Simulation summary

RPBE//rev-vdW-DF2 run on surface reaction HCOOH(ads) → CHOH(ads) + O(ads) on Cp-covered Rh(111) (1.9 Cp nm⁻²), 1.57 nm² cell finished: reverse Ea relative to isolated adsorbed products = 0.70 eV
RPBE//rev-vdW-DF2 run on elementary step Si2H6* → H* + SiH3SiH2* on an Si-terminated MnP-type RhSi(011) slab (lattice setting b < a < c) carrying 12.6 preadsorbed Si per nm², 1.58 nm² cell (remark: the search may have missed a lower arrangement of the layer) finished: reverse Ea relative to isolated adsorbed products = 1.16 eV, saddle-point energy with respect to the gaseous reactant = 0.61 eV
RPBE//rev-vdW-DF2 run on CH3CH2OH* → CH2CH2OH* + H* on Ru(0001) at a DMPD precoverage of 1.3 nm⁻², 1.59 nm² cell, dmpd: 2,4-dimethylpentadienyl finished: reverse Ea relative to isolated adsorbed products = 0.77 eV
optB88-vdW//rev-vdW-DF2 run on bond scission CH3* → CH2* + H* on Al/Co-terminated CoAl(110) bearing 7.7 coadsorbed CH3 per nm², 0.91 nm² cell (remark: the same calculation in rev-vdW-DF2 missed its lab check on clean surfaces' barriers) finished: reverse Ea relative to isolated adsorbed products = 0.36 eV, ETS(covered) − ETS(clean), both relative to the gas phase = 1.02 eV
RPBE//rev-vdW-DF2 run on the reaction Si3H8* → SiH3SiH2SiH2* + H* on Co/Si-terminated CoSi(100) precovered with 8.5 Cl per nm², 1.17 nm² cell (remark: the surface itself rearranges; the layer rearranges into a higher form than its reference, and a lower one may exist) finished: reverse Ea relative to isolated adsorbed products = 0.27 eV, saddle-point energy with respect to the gaseous reactant = 2.08 eV
r2SCAN+rVV10//rev-vdW-DF2 run on the reaction SiH3CH3* → CH3* + SiH3* on Ru/Si-terminated CsCl-type RuSi(110) precovered with 14.4 Si per nm², 0.97 nm² cell (remark: the same calculation in rev-vdW-DF2 missed its lab check on clean surfaces' barriers; the surface itself rearranges; the layer rearranges into a higher form than its reference, and a lower one may exist) finished: reverse Ea relative to isolated adsorbed products = 2.50 eV
RPBE//rev-vdW-DF2 run on CH2* dissociation to CH* and H* on the Al/Rh-terminated RhAl(110) surface at a preadsorbed Al(CH3) coverage of 5.9 nm⁻², 1.01 nm² cell (remark: an adsorbed state may be short-lived; the surface itself rearranges; only an estimate, as no saddle converged) finished: reverse Ea relative to isolated adsorbed products = 0.90 eV
rev-vdW-DF2 run on the reaction HI* → H* + I* on Al/Ni-terminated NiAl(110) precovered with 7.5 I per nm², 0.94 nm² cell (remark: this method missed its lab check on clean surfaces' barriers; the layer rearranges into a higher form than its reference, and a lower one may exist; the barrier may be too high, as the path starts above the reactants' lowest state) finished: reverse Ea relative to isolated adsorbed products = 0.80 eV
optB88-vdW//rev-vdW-DF2 run on surface step AlH(CH3)2(ads) → AlH(CH3)(ads) + CH3(ads) on Al/Ir-terminated IrAl(110) with a preadsorbed F coverage of 9.8 nm⁻², 1.02 nm² cell (remark: the same calculation in rev-vdW-DF2 missed its lab check on clean surfaces' barriers; the surface itself rearranges; the layer rearranges into a higher form than its reference, and a lower one may exist; an adsorbed state may be short-lived; the layer has a lower arrangement that the search missed; the saddle has no imaginary mode on a rigid slab; the search may have missed a lower arrangement of the layer; may include a further rebuilding of the surface) finished: reverse Ea relative to isolated adsorbed products = 0.68 eV
rev-vdW-DF2 run on MoOCl3* → MoOCl2* + Cl* on Si-terminated Mo3Si(110) with 17.7 Si/nm² preadsorbed, 1.35 nm² cell (remark: this method missed its lab check on clean surfaces' barriers; the surface itself rearranges; the layer rearranges into a higher form than its reference, and a lower one may exist; the search may have missed a lower arrangement of the layer; only an estimate, as no saddle converged) finished: reverse Ea relative to isolated adsorbed products = 0.48 eV, saddle-point energy with respect to the gaseous reactant = -2.76 eV, ETS(covered) − ETS(clean), both relative to the gas phase = 0.34 eV
optB88-vdW//rev-vdW-DF2 run on reaction Si3H8* → SiH3SiHSiH3* + H* on Si-terminated PtSi(011) (axes b < a < c) precovered with 5.1 F per nm², 1.58 nm² cell (remark: the same calculation in rev-vdW-DF2 missed its lab check on clean surfaces' barriers) finished: reverse Ea relative to isolated adsorbed products = 0.35 eV
optB88-vdW//rev-vdW-DF2 run on SiH2Cl2* dissociation into SiH2Cl* and Cl* on Si-terminated TaSi2(10-12) with 6.5 preadsorbed I atoms per nm², 1.53 nm² cell (remark: the same calculation in rev-vdW-DF2 missed its lab check on clean surfaces' barriers; the surface itself rearranges; an adsorbed state may be short-lived; the layer rearranges into a higher form than its reference, and a lower one may exist; the search may have missed a lower arrangement of the layer) finished: reverse Ea relative to isolated adsorbed products = 0.66 eV
RPBE//rev-vdW-DF2 run on reaction HCOOH* → HCO* + OH* on Ir(111) precovered with 1.9 hfac per nm², 1.61 nm² cell, hfac: hexafluoroacetylacetonate (remark: the layer rearranges into a higher form than its reference, and a lower one may exist) finished: reverse Ea relative to isolated adsorbed products = 0.50 eV
RPBE//rev-vdW-DF2 run on SiH3CH3(ads) → CH3(ads) + SiH3(ads) on Si-terminated WSi2(112) (tetragonal phase) precovered with 14.5×10¹⁴ Si atoms/cm², 1.24 nm² cell (remark: the surface itself rearranges; an adsorbed state may be short-lived; the layer rearranges into a lower form than its reference; the search may have missed a lower arrangement of the layer) finished: reverse Ea relative to isolated adsorbed products = 3.26 eV
r2SCAN+rVV10//rev-vdW-DF2 run on reaction H2* → 2 H* on Al-terminated RuAl(100) precovered with 7.4 CH3 per nm², 1.07 nm² cell (remark: the same calculation in rev-vdW-DF2 missed its lab check on clean surfaces' barriers) finished: reverse Ea relative to isolated adsorbed products = 1.94 eV, saddle-point energy with respect to the gaseous reactant = 0.88 eV, ETS(covered) − ETS(clean), both relative to the gas phase = 0.08 eV
RPBE//rev-vdW-DF2 run on reaction Si3H8* → SiH3SiH2SiH2* + H* on Si-terminated IrSi(011) (axes b < a < c) precovered with 2.5 CH2CHCH2 per nm², 1.57 nm² cell (remark: the layer rearranges into a higher form than its reference, and a lower one may exist; an adsorbate has partly split; an adsorbed state may be short-lived; the saddle has no imaginary mode on a rigid slab; the saddle is mainly another motion than the bond's breaking) finished: reverse Ea relative to isolated adsorbed products = 1.35 eV